DFT results

- orthorhombic RuRhAl4 (space group Cmmm, No. 65): WC electronic density of states near the Fermi level (within about 0.2 eV) 0.524 states/eV per atom
- monoclinic disilver dichromate (space group C2/m, No. 12): B3LYP calculated band gap 2.1 eV
- cubic TiRhAuSn (space group F-43m, No. 216), same cell size and shape as TiRhCuSn: HSE06 electronic density of states near the Fermi level (within about 0.2 eV) 0.453 states/eV per atom, Fermi velocity averaged over the Fermi surface 4.385 10⁵ m/s
- trigonal MgZn5S3Te3 (space group P3m1, No. 156): PBEsol length of lattice vector a 4.086 Å, unit-cell edge length c 19.94 Å, ρ 4.780 g/cm^3, average nearest-neighbour interatomic distance 2.454 Å, d_min(Zn–first shell) 2.311 Å, longest Zn bond length in the first coordination shell 2.635 Å
- monoclinic PtNiCu3Al5 (space group Cm, No. 8): PBEsol V/N 14 Å3/atom
- rhombohedral CoAg6 (space group R-3m, No. 166): EAM (force field) (remark: without LO-TO splitting) top zone-centre optical mode 225 cm-1
- rhombohedral CdZn3SnO6 (space group R3m, No. 160), sheared by +2.25% between the [1-100] and [0001] axes: HSE06 calculated minimum direct band gap 1.309 eV
- trigonal Fe3Co4Sn2 (space group P-3m1, No. 164): EV93 electronic density of states near the Fermi level (within about 0.2 eV) 0.583 states/eV per atom, spin polarization near the Fermi level -38.54 %, max. atomic spin moment ms 2.935 Bohr magnetons
- V4AlSn (space group I422), on the lattice of Ta4AlSn: PBEsol elastic stiffness coefficient c33 185.8 GPa, elastic stiffness coefficient c44 44.05 GPa, Voigt-Reuss-Hill Poisson ratio ν_VRH 0.256, longitudinal sound velocity vl (polycrystalline) 4.366 km s⁻¹, polycrystalline transverse sound velocity 2.499 km s⁻¹, ΘD (elastic) 315.7 K
- orthorhombic Tilden's reagent (space group Pnma, No. 62), P = 4 GPa: r2SCAN+D3(BJ) V/N 15 Å3/atom
- Mg2SiO4 (space group P-3m1), -1.6% biaxial strain in the (0001) plane: HSE06 strain perpendicular to the (0001) plane 0.588 %
- Au3InBi (space group P3m1), +2% biaxial strain in the (0001) plane: OFR2 electronic density of states near the Fermi level (within about 0.2 eV) 0.338 states/eV per atom, average in-plane stress (tensile positive) 2.036 GPa
- trigonal Nb3WAl2B2 (space group P3m1, No. 156): PBEsol V/N 15 Å3/atom
- anatase titanium(IV) oxide (space group I41/amd, No. 141), sheared by +0.75% between the [001] and [110] axes: vdW-DF-cx electron band mass 0.55 m_0 [experiment: unstrained TiO2 (anatase, I41/amd): electron mass = 1 m_e (smallest effective mass, slightly oxygen-deficient)]
- orthorhombic IrTeBr (space group Pmmn, No. 59): r2SCAN-L electronic density of states near the Fermi level (within about 0.2 eV) 0.159 states/eV per atom
- orthorhombic RuCo2NiRhAl5 (space group Amm2, No. 38): HSE06 total magnetic moment per atom 0.1 μ_B/atom
- orthorhombic Ga4Al3Sb2As5 (space group Imm2, No. 44): PET-OMAD-S (machine-learned potential) incompressibility 59 GPa
- ZrTi2W (space group P4/mmm): WC V/N 18 Å3/atom
- tetragonal BaIrPb (space group P4/nmm, No. 129), P = 4 GPa: PBEsol V/N 26 Å3/atom
- trigonal AlB2NSb2 (space group P3m1, No. 156): r²SCAN calculated band gap 0.0 eV
- CTe2 (space group Pbcn), at 1 GPa: TASK calculated minimum direct band gap 1.151 eV
- tetragonal ordered W1.5Mo0.5CuAl5 (space group P4/mmm, No. 123), under biaxial strain of +0.5% in the (001) plane: HSE06 calculated band gap 0.0 eV
- chalcopyrite-type zinc tin diphosphide: PBEsol+D3(BJ) V/N 22 Å3/atom
- TiRhPtCu (space group Pmmm), at 4.5 GPa: PBEsol electronic density of states near the Fermi level (within about 0.2 eV) 0.205 states/eV per atom, Fermi velocity averaged over the Fermi surface 4.134 10⁵ m/s